Simulation summary

Crystal; Case; Functional; Remark; Result
adsorbed CHCCH on Rh(100); -; rev-vdW-DF2; -; "smallest bond length between C of the adsorbate and Rh of the surface 2.05 Å; longest C–H bond in the adsorbed species 1.10 Å; longest C–C bond in the adsorbed species 1.39 Å"
a 3-atom Ru cluster on 4H-SiC(0001), with one H on each top Si atom; lowest form found, including any reaction with the surface; PBEsol; "the same calculation in r2SCAN+rVV10 missed its lab check; it reacts with the surface, and a lower structure may well be missing"; energy gain per atom on clustering of isolated adatoms (positive if clustering is favorable) 0.47 eV
bare α-Al2O3(0001); ordered monolayer of the carboxylic acid C12H25NO2 (R-COOH → RCOO* + H*, R = 11-aminoundecyl, H* on a surface anion); rev-vdW-DF2; "not checked against measurements; a small difference, which magnifies errors"; "differential reaction energy per molecule from 2.56 to 3.41 molecules/nm² (negative = favorable) -3.8 eV; differential reaction energy per molecule from 3.41 to 5.11 molecules/nm² (negative = favorable) -2.7 eV"
In-Zn-O in the amorphous phase (In:Zn at. ratio 1:5); "Zn atom (bonded to 4 O; 3.69 Å from the defect) at interstitial H (charge -1; as H on metal; nearest metals Zn at 1.7 Å, Zn at 1.7 Å, Zn at 2.9 Å, Zn at 3.1 Å and Zn at 3.2 Å)"; r2SCAN; "such values missed their lab check; a learned potential made the glass; usually not the lowest form at this charge; the sign means little, as η is near 1"; "zinc-67 quadrupolar coupling C_Q 16.1 MHz; quadrupole asymmetry parameter η 0.98"
hafnon (hafnium(IV) silicate); Rh substituting for Si; HSE06; "less sure for a partly filled d or f shell; a charge may not be stable; the host's gap may be too narrow"; "(2−/3−) level relative to the valence band maximum 5.79 eV; (2−/3−) level's depth below the conduction band minimum 1.46 eV; (3−/4−) level relative to the valence band maximum 5.84 eV; (3−/4−) level's depth below the conduction band minimum 1.41 eV"
(110) CuCl; ligand transfer Cl* + Si(CH3)3(NMe2) → NMe2* + SiCl(CH3)3, which hands NMe2 to a top Cu atom (originally bonded to 3 Cl), 1.60 nm² supercell; RPBE//r2SCAN+rVV10; "not checked against measurements; other bonds change too; the product has a lower form; the whole slab distorted, so it may not be the real surface"; "net reaction energy including product desorption, relative to the separated reactants 0.77 eV; desorption energy (E_des) of the gas-phase product -0.44 eV"
decomposition of surface-bound SiHF₃ to surface-bound SiHF₂ and F on Si-terminated ZrSi₂(021) (c < a < b); -; RPBE//rev-vdW-DF2; not checked against measurements; reaction energy relative to isolated adsorbed species, without coadsorbate interactions -0.35 eV
H_i close to the Si(001)–HfSiO₄ boundary; interface 2, HfSiO₄ against the lower (001) face of Si, 7.9 Å into the Si, bonded to 2 Si when charged +1, to 1 Si when charged -1; HISS; "one site in one model; the same calculation in HSE06 missed its lab check"; U_eff (q = 0) -0.07 eV
pristine Ti(0001); ordered monolayer of the carboxylic acid C13H26O2 (R-COOH → RCOO* + ½ H2, R = dodecyl), Γ = 4.49 molecules nm⁻², 1/cell; BEEF-vdW on rev-vdW-DF2 geometries; "not checked against measurements; r2SCAN+rVV10's magnetism here may be an artefact; a carboxylate has bent over, and binds through its carbon too; without spin, though the layer may be magnetic"; per-molecule reaction energy ΔE_r (from the uncoated surface and gaseous reactant, ΔE_r < 0 favorable) -5.03 eV
hydroxylated α-cristobalite SiO₂(101) (single silanols, 4.9 OH/nm²); "band of the Si-O stretch of OH bonded to Si (mixed with the bend of OH bonded to Si; motion of the slab's own bonds; the lower in wavenumber of 2 such; one mode per cell) at the reacting site before the step O-MoCl4* + SiH4 → O-MoHCl3* + SiH3Cl (earlier: MoCl5 binds at O-H and loses Cl as HCl), 1.6 nm² surface cell"; PBEsol; such values missed their lab check in r2SCAN+rVV10; wave number (harmonic) 903 cm-1
amorphous indium gallium zinc oxide with an atomic ratio of In:Ga:Zn = 2:1:1; "In atom (bonded to 5 O; to 6 O without the defect; 2.60 Å from the defect) at an O vacancy with one H 3.4 Å away (charge -1; as H on metal; the missing O was bonded to 3 In and 1 Zn; the metals nearest to the vacant site are Ga at 1.6 Å, In at 1.7 Å, In at 2.4 Å, Zn at 3.0 Å and In at 3.6 Å)"; HSE06 on r2SCAN geometries; "such values missed their lab check, which had only other elements; a learned potential made the glass; metals trap two of the electrons, and in HSE06 such forms are almost never as stable as charge +1; the sign means little, as η is near 1"; ¹¹⁵In C_Q -203 MHz
amorphous indium gallium zinc oxide with an atomic ratio of In:Ga:Zn = 2:3:1; Zn atom (bonded to 5 O at 2.02 to 2.17 Å), melt-quench model no. 5, without defects; r2SCAN with semicore states; "such values missed their lab check; a learned potential made the glass"; zinc-67 quadrupolar coupling C_Q -10.5 MHz